First-principles data

OH-terminated wurtzite ZnO(0001) with a bridging hydroxyl density of 5.6 nm⁻², reaction [C6H6N]* + MoCl5 → Cl* + [C6H6N]MoCl4 at a full inhibitor layer of aniline (bound by aniline + OH* → C6H6N* + H2O; 4.9 per nm²), less one molecule per cell,, A = 1.44 nm² per cell
functional: r²SCAN+rVV10
remark: not checked against measurements; from a constrained structure, not a true saddle; the polar slab has an unscreened field; the reference layer relaxed to a lower form
transition-state energy referenced to the reactants at infinite separation: 0.20 eV

clean Ru(0001) surface, reaction Si(NCO)4 → Si(NCO)3* + NCO*, supercell area 1.01 nm², p<sub>gas</sub> = 10 Pa
functional: transition-state theory on r²SCAN+rVV10
remark: this method missed its lab check on sticking probabilities; a lower path may exist; the product can fall back, so it assumes a further step that takes 1 s
log10 of the site-normalized net reaction rate in s⁻¹ at 150 °C, with competing channels neglected: -2.4
log10 of the site-normalized net reaction rate in s⁻¹ at 250 °C, with competing channels neglected: -1.6
log10 of the site-normalized net reaction rate in s⁻¹ at 350 °C, with competing channels neglected: -1.1
log10 of the site-normalized net reaction rate in s⁻¹ at 450 °C, with competing channels neglected: -0.7

methylated amorphous SiO2 (a model of SiOCH), with 2.8 Si-CH3 and 1.4 OH per nm², bis(N,N'-diisopropylacetamidinato)manganese adsorbed on a full inhibitor layer of (dimethylamino)trimethylsilane (bound by SiMe3(NMe2) + H* → SiC3H9* + C2H7N; 0.7 per nm²), 1.45 nm² cell
functional: transition-state theory on rev-vdW-DF2//r²SCAN+rVV10
remark: not checked against measurements; one patch of a glass that a learned potential made; the slab may have a lower form; with estimated vibrations
activation energy for molecular desorption from the Arrhenius equation at 250 °C: 0.80 eV
common logarithm of k<sub>des</sub> in s⁻¹ for the molecularly adsorbed species leaving intact at 150 °C: 10.4
common logarithm of k<sub>des</sub> in s⁻¹ for the molecularly adsorbed species leaving intact at 250 °C: 12.3

clean Cu(111) surface, reaction HfCp(NMe2)3 → C11H22HfN3* + H* (by C-H scission; HfCp(NMe2)3 = (cyclopentadienyl)tris(dimethylamido)hafnium) at a full inhibitor layer of (dimethylamino)dimethyl(octyl)silane (bound by SiMe2(nOct)(NMe2) → SiC12H28N* + ½ H2; 1.3 per nm²), A = 1.48 nm² per cell
functional: r²SCAN+rVV10
remark: the inhibitors move aside, over an unknown barrier
C–H distance between the reacting atoms in the transition state: 1.99 Å
H–Cu distance between the reacting atoms in the transition state: 1.75 Å
C–Cu distance between the reacting atoms in the transition state: 3.44 Å

clean Mo(110) surface, reaction [O]* + Mo(CO)6 → [O]Mo(CO)5* + CO at a full inhibitor layer of acetic acid (bound by AcOH → C2H3O* + O* + ½ H2; 3.9 per nm²), A = 1.54 nm² per cell
functional: rev-vdW-DF2//r²SCAN+rVV10
remark: not checked against measurements; the top may be a constrained point on the way into the layer
transition-state energy referenced to the reactants at infinite separation: 0.72 eV

clean W(110) surface, reaction Hf(NMe2)4 → C8H23HfN4* + H* (by C-H scission; Hf(NMe2)4 = tetrakis(dimethylamido)hafnium) at a full inhibitor layer of (dimethylamino)dimethyl(3,3,3-trifluoropropyl)silane (bound by SiMe2(C2H4CF3)(NMe2) → SiC6H13NF3* + CH3*; 1.3 per nm²), less one molecule per cell,, supercell area 1.48 nm², p<sub>gas</sub> = 10 Pa
functional: transition-state theory on r²SCAN+rVV10
remark: not checked against measurements; with estimated vibrations
log10 of the site-normalized net reaction rate in s⁻¹ at 150 °C, with competing channels neglected: 4.1
log10 of the site-normalized net reaction rate in s⁻¹ at 250 °C, with competing channels neglected: 4.1
log10 of the site-normalized net reaction rate in s⁻¹ at 350 °C, with competing channels neglected: 4.0

clean c-TaN(100), distorted, reaction Mo(cht)(CO)3 → C10H7MoO3* + H* (by C-H scission, on the surface's metal atoms; Mo(cht)(CO)3 = tricarbonyl(cycloheptatriene)molybdenum), A = 1.54 nm² per cell
functional: rev-vdW-DF2//r²SCAN+rVV10
remark: r2SCAN+rVV10 missed its lab check on barriers; a structure isn't fully relaxed; its electronic state is in doubt; the ideal slab's distortion is peculiar to this cell
transition-state energy referenced to the reactants at infinite separation: -2.27 eV

β-Si3N4(0001) with 6.0 OH and 6.0 NH per nm², carrying the product of O-H* + Ru(cymene)(chd) → O-Ru(cymene)(chd·H)*, H2 adsorbed, A = 1.50 nm² per cell
functional: transition-state theory on HSE06-D3(BJ)//r²SCAN+rVV10
remark: not checked against measurements; the slab has a lower form
common logarithm of k<sub>des</sub> in s⁻¹ for the molecularly adsorbed species leaving intact at 150 °C: 12.9
common logarithm of k<sub>des</sub> in s⁻¹ for the molecularly adsorbed species leaving intact at 250 °C: 13.0
common logarithm of k<sub>des</sub> in s⁻¹ for the molecularly adsorbed species leaving intact at 350 °C: 13.0
common logarithm of k<sub>des</sub> in s⁻¹ for the molecularly adsorbed species leaving intact at 450 °C: 13.0

amorphous Al2O3 with 7.2 OH per nm², WOCl4 adsorbed on a full inhibitor layer of aniline (bound by aniline + OH* → C6H6N* + H2O; 4.5 per nm²), less one molecule per cell,, 1.11 nm² cell
functional: transition-state theory on optB88-vdW//r²SCAN+rVV10
remark: not checked against measurements; one patch of a glass that a learned potential made; the slab has a lower form; with estimated vibrations
activation energy for molecular desorption from the Arrhenius equation at 400 °C: 0.86 eV
common logarithm of k<sub>des</sub> in s⁻¹ for the molecularly adsorbed species leaving intact at 250 °C: 9.4
common logarithm of k<sub>des</sub> in s⁻¹ for the molecularly adsorbed species leaving intact at 400 °C: 11.2
common logarithm of k<sub>des</sub> in s⁻¹ for the molecularly adsorbed species leaving intact at 550 °C: 12.4

bare (100) face of TiN, reaction Mo(CO)6 → Mo(CO)5* + CO* at a full inhibitor layer of benzenethiol (bound by PhSH → C6H5S* + ½ H2; 2.8 per nm²), A = 1.78 nm² per cell
functional: optB88-vdW//r²SCAN+rVV10
remark: not checked against measurements; from a constrained structure, not a true saddle; the inhibitors move aside, over an unknown barrier
transition-state energy referenced to the reactants at infinite separation: 0.75 eV
TS energy on the inhibited surface relative to that on the uninhibited surface, each at its best site: 1.57 eV

amorphous HfO<sub>2</sub> surface bearing 6.7 OH groups per nm², HfCl4 adsorbed on a full inhibitor layer of HCOOH (bound by HCOOH + OH* → CHO2* + H2O; 6.7 per nm²), A = 1.19 nm² per cell
functional: r²SCAN+rVV10
remark: one patch of a glass that a learned potential made
closest Hf···O contact, Hf of the molecule to O of an inhibitor: 2.19 Å
height of the precursor's Hf relative to the undisturbed layer's topmost non-H atom: 2.2 Å

disordered RuO<sub>2</sub> layer on Ru(0001), with 3.8 OH per nm² (a model of ruthenium's native oxide), reaction O-[C4H12NSi]* + Ru(EtCp)2 → O-Ru(EtCp)* + [C4H12NSi]EtCp (Ru(EtCp)2 = bis(ethylcyclopentadienyl)ruthenium) at a full inhibitor layer of bis(dimethylamino)dimethylsilane (bound by SiMe2(NMe2)2 + H* → SiC4H12N* + C2H7N; 1.9 per nm²), supercell area 1.57 nm², p<sub>gas</sub> = 10 Pa
functional: transition-state theory on optB88-vdW//r²SCAN+rVV10
remark: not checked against measurements; from a constrained structure, not a true saddle; its electronic state is in doubt; one patch of a glass that a learned potential made; the final products' energy is unknown; with estimated vibrations
log10 of the site-normalized net reaction rate in s⁻¹ at 150 °C, with competing channels neglected: -52.7
log10 of the site-normalized net reaction rate in s⁻¹ at 250 °C, with competing channels neglected: -42.8
log10 of the site-normalized net reaction rate in s⁻¹ at 350 °C, with competing channels neglected: -36.1